HfCl4 adsorbed on a full inhibitor layer of phenylphosphonic acid (bound by PhPO3H2 + OH* → PC6H5O3* + H* + H2O; 3.3 per nm²), less one molecule per cell, on OH-terminated amorphous HfO2 (6.7 OH nm⁻²) (1.19 nm² cell, gas at 10 Pa) was studied in transition-state theory on ωB97M-V//r2SCAN+rVV10 (remark: not checked against measurements; one patch of a glass that a learned potential made; with estimated vibrations), where its log10(equilibrium coverage) of the molecularly adsorbed species at 250 °C, as a fraction of sites and with reactions neglected equals 0.0. Tricarbonyl(trimethylenemethane)ruthenium adsorbed on a full inhibitor layer of butanoic acid (bound by nPrCOOH → C4H7O2* + ½ H2; 5.6 per nm²), less one molecule per cell, on clean TiN(100) (1.78 nm² cell, gas at 10 Pa) was studied in transition-state theory on r2SCAN+rVV10 (remark: not checked against measurements; its electronic state is in doubt; with estimated vibrations), where its log10(equilibrium coverage) of the molecularly adsorbed species at 250 °C, as a fraction of sites and with reactions neglected equals -10.7. Within transition-state theory on r2SCAN+rVV10, (cyclopentadienyl)tris(dimethylamido)hafnium adsorbed on a full inhibitor layer of butyltrihydroxysilane (bound by Si(nBu)(OH)3 → SiC4H11O3* + ½ H2; 5.4 per nm²) on bare W(110) slab (1.48 nm² cell, gas at 10 Pa) (remark: not checked against measurements; with estimated vibrations) is found to have a log10(equilibrium coverage) of the molecularly adsorbed species at 250 °C, as a fraction of sites and with reactions neglected of -10.8. Within transition-state theory on HSE06-D3(BJ)//r2SCAN+rVV10, HfCl4 adsorbed on a full inhibitor layer of phenylphosphonic acid (bound by PhPO3H2 + OH* → PC6H6O3* + H2O; 3.4 per nm²), less one molecule per cell, on OH-terminated amorphous SiO2 (4.1 OH nm⁻²) (1.45 nm² cell, gas at 10 Pa) (remark: not checked against measurements; one patch of a glass that a learned potential made; the slab has a lower form; with estimated vibrations) is found to have a log10(equilibrium coverage) of the molecularly adsorbed species at 250 °C, as a fraction of sites and with reactions neglected of 0.0. Within transition-state theory on optB88-vdW//r2SCAN+rVV10, (cyclopentadienyl)tris(dimethylamido)hafnium adsorbed on a full inhibitor layer of isopropanol (bound by iPrOH → C3H7O* + ½ H2; 3.4 per nm²) on bare Cu(111) slab (1.48 nm² cell, gas at 10 Pa) (remark: not checked against measurements; with estimated vibrations) is found to have a log10(equilibrium coverage) of the molecularly adsorbed species at 250 °C, as a fraction of sites and with reactions neglected of -7.8.